Calculated properties

Formula, Symmetry, Theory, Remark, Result
Rb₂CaNpO₄, P2/m, r2SCAN+U, -, formation energy -2.75 eV/atom
Mn₆FePt, P4/mmm, r2SCAN, -, absorption of a small sphere in water (400 to 700 nm) 11 μm²/μm³; absorption of a small sphere in water (700 to 1350 nm) 4.5 μm²/μm³
RuCuAl2, P4/mmm, r2SCAN, -, plasma frequency 5.79 eV; rms Fermi velocity 7.36 ×10⁵ m/s; resistivity times mean free path 12.3 ×10⁻¹⁶ Ω m²; lowest plasma frequency 5.05 eV; highest plasma frequency 6.12 eV; resistivity times mean free path along best axis 11.9 ×10⁻¹⁶ Ω m²
RbPbCuBr4, P21/m, r2SCAN+rVV10, -, volume 30.3 Å³/atom
Ti₆WAl₃, P2₁/m, r2SCAN, -, states at the Fermi level 0.62 per eV per atom
C₁₂H₁₇MnN₃, P-1, r2SCAN+rVV10 shifted to the HSE06 gap, -, refractive index at 589 nm (at 42° from b) 1.64; refractive index at 589 nm (at 47° from c) 1.75; refractive index at 589 nm (at 14° from a) 1.75
TlSnVF₆, P1, r2SCAN+U, -, other spins edge below the valence band top 1.26 eV; other spins edge above the conduction band bottom 1.22 eV
PtAg₅, Cm, r2SCAN, "metallic, and in good metals electrons carry most of the heat", bulk over shear modulus 3.57; longitudinal sound speed 3.75 km/s; transverse sound speed 1.69 km/s; mean sound speed 1.91 km/s; Debye temperature 222 K; minimum lattice thermal conductivity 0.60 W/(m K)
Li2PdBr6, P-31m, r2SCAN+rVV10, -, hole mass (in the ab plane) 4.7 m_e; hole mass (along c) 2.0 m_e
C₈H₈Cl₂O₄S, P-1, r2SCAN+rVV10, -, elastic constant (C45) 1.5 GPa; elastic constant (C46) -0.9 GPa; elastic constant (C56) -0.5 GPa
YbCu4In, F-43m, r2SCAN, -, elastic constant (C11) 160 GPa; elastic constant (C12) 82.0 GPa; elastic constant (C44) 59.1 GPa
BaIrGe₂, Cmcm, r2SCAN, -, unscreened plasma energy of free electrons 3.85 eV; least unscreened plasma energy over polarisations 2.20 eV; lowest plasmon 12.11 eV; plasmonic quality −ε1/ε2 at 633 nm 0.14; sunlight absorbed by an opaque piece 46 %; daylight through a 10 nm film 36 %
CaIrIn₃, Pnma, r2SCAN, -, calculated band gap with spin-orbit coupling 0.00 eV
RhPd₁₂Cu₃, P4/mmm, r2SCAN, -, resistivity times mean free path along worst axis 12.5 ×10⁻¹⁶ Ω m²; spin polarisation of current 33 %
YPt₂B, P6₂22, r2SCAN, -, states at Fermi level with spin-orbit coupling 0.17 per eV per atom; cohesive energy with spin-orbit coupling 6.22 eV/atom
La8Co2Ir, C2/m, r2SCAN, -, "electrons per atom (filled shells, La 5d) 2.2; band centre from the Fermi level (filled shells, La 5d) -1.46 eV; electrons per atom (filled shells, La 4f) 0.2; band centre from the Fermi level (filled shells, La 4f) -1.43 eV; electrons per atom (filled shells, Co 3d) 7.9; band centre from the Fermi level (filled shells, Co 3d) -1.50 eV"